r²SCAN on HSE06 geometries predicts that a Rh atom occupying a Mg lattice site (Rh_Mg) in MgO (magnesium monoxide) (charge +2, spin 1/2, about D4h symmetry, nucleus: Mg with 6 O at 2.05 to 2.15 Å, 3.03 Å from the atom with the most spin, mean of 4 alike) (remark: the isotropic part lacks core polarization) has an A_iso(²⁵Mg) of -1.58 MHz and a b(²⁵Mg) = (A∥ − a)/2 of -0.36 MHz.
PBEsol on HSE06 geometries predicts that the Mg–Mg complex (Mg_Al–Mg_Al) in AlN (aluminium nitride) (charge 0, spin 1, about Cs symmetry, nucleus: Mg with 4 N at 1.99 to 2.19 Å, part of the defect, 2.19 Å from the atom with the most spin) (remark: the isotropic part lacks core polarization) has an A_iso(²⁵Mg) of 2.15 MHz and a b(²⁵Mg) = (A∥ − a)/2 of -0.61 MHz.
DD-PBE0 on HSE06 geometries gives the Mg–H complex (Mg_B–H_i) in cubic boron nitride (charge -1, spin 1/2, about C3v symmetry, nucleus: Mg with 1 H at 1.67 Å and 4 N at 1.80 to 1.85 Å, part of the defect, 1.67 Å from the atom with the most spin) (remark: this charge is never the stable one; the isotropic part lacks core polarization) an A_iso(²⁵Mg) of 2.50 MHz and a b(²⁵Mg) = (A∥ − a)/2 of -1.56 MHz.
PBEsol on HSE06 geometries gives the Mg–Ti complex (Mg_Hf–Ti_Hf) in HfO2 (hafnium(IV) oxide) [Pca2_1, #29] (charge -1, spin 1/2, about C1 symmetry, nucleus: Mg with 7 O at 2.08 to 2.46 Å, part of the defect, 2.08 Å from the atom with the most spin) (remark: this charge is never the stable one; the electron may be partly the host's own; the isotropic part lacks core polarization) an A_iso(²⁵Mg) of 2.79 MHz and a b(²⁵Mg) = (A∥ − a)/2 of -0.17 MHz.
DD-PBE0 on HSE06 geometries predicts that the Mg–H complex (Mg_Hf–H_i) in HfZrO4 (hafnium zirconate) [Pc, #7] (polar orthorhombic phase, Hf and Zr in alternate (001) planes, charge 0, spin 1/2, about C1 symmetry, nucleus: Mg with 7 O at 2.06 to 2.36 Å and 1 H at 2.14 Å, part of the defect, 2.1 Å from the atom with the most spin) (remark: this charge is never the stable one; the isotropic part lacks core polarization) has an A_iso(²⁵Mg) of 2.80 MHz and a b(²⁵Mg) = (A∥ − a)/2 of -0.24 MHz.
hybrid DFT (HSE06) predicts that Mg on Si's site next to interstitial Na in α-quartz SiO2 [P3221] (charge 0, spin 1/2, about C1 symmetry, nucleus: Mg with 4 O at 1.82 to 1.97 Å, part of the defect, 1.97 Å from the atom with the most spin) (remark: the isotropic part lacks core polarization) has an A_iso(²⁵Mg) of 3.78 MHz and a b(²⁵Mg) = (A∥ − a)/2 of 0.15 MHz.
hybrid DFT (HSE06) gives a defect pair of a Mg atom occupying a Si lattice site and a vanadium atom occupying a Si lattice site in 4H-carborundum [P6_3mc, #186] (4H polytype, charge -2, spin 1/2, on the quasi-cubic site of Si and the quasi-cubic site of Si, about C1 symmetry, nucleus: Mg with 4 C at 2.08 to 2.11 Å, part of the defect, 3.04 Å from the atom with the most spin) (remark: the isotropic part lacks core polarization) an A_iso(²⁵Mg) of 0.98 MHz and a b(²⁵Mg) = (A∥ − a)/2 of 0.26 MHz.
hybrid DFT (HSE06) predicts that the Cl–Mg complex (Cl_O–Mg_Zr) in monoclinic zirconium(IV) oxide (charge -2, spin 1/2, on the O site with 3 Zr at a mean 2.09 Å, about C1 symmetry, nucleus: Mg with 5 O at 1.97 to 2.25 Å and 1 Cl at 2.35 Å, part of the defect, 4.63 Å from the atom with the most spin) (remark: the isotropic part lacks core polarization) has an A_iso(²⁵Mg) of 0.04 MHz and a b(²⁵Mg) = (A∥ − a)/2 of -0.03 MHz.
r²SCAN on HSE06 geometries gives the Mg–Si complex (Mg_Al–Si_Al) in theta-aluminum(III) oxide (charge -1, spin 1/2, on the Al site with 4 O at a mean 1.77 Å and the Al site with 6 O at a mean 1.93 Å, about C1 symmetry, nucleus: Mg with 6 O at 2.00 to 2.13 Å, part of the defect, 3.36 Å from the atom with the most spin) (remark: this charge is never the stable one; the isotropic part lacks core polarization) an A_iso(²⁵Mg) of -0.11 MHz and a b(²⁵Mg) = (A∥ − a)/2 of -0.05 MHz.
r²SCAN on HSE06 geometries gives the Fe–Mg complex (Fe_Ga–Mg_Ga) in β-gallium sesquioxide (charge 0, spin 2, on the Ga site with 6 O at a mean 2.00 Å and the Ga site with 6 O at a mean 2.00 Å, about C1 symmetry, nucleus: Mg with 6 O at 1.99 to 2.16 Å, part of the defect, 3.05 Å from the atom with the most spin) (remark: the isotropic part lacks core polarization) an A_iso(²⁵Mg) of -0.58 MHz and a b(²⁵Mg) = (A∥ − a)/2 of -0.21 MHz.